First-principles data

When Y2PdSi3 [P6/mmm] is calculated with r2SCAN, the absorption of a small sphere in water (400 to 700 nm) is 14 μm²/μm³ and the absorption of a small sphere in water (700 to 1350 nm) is 5.4 μm²/μm³.
We ran r2SCAN on Ga2Cu3Pd4 [P-3m1] and found that its absorption of a small sphere in water (400 to 700 nm) is 27 μm²/μm³ and its absorption of a small sphere in water (700 to 1350 nm) is 3.7 μm²/μm³.